First-principles data

crystal; symmetry; method; computed band gap [eV]
MoAl2As2S2; R3m; HSE06; 1.3
Cs3Hf2KO6; P63/mcm, #193; DD-r²SCANH with spin-orbit coupling; 5.5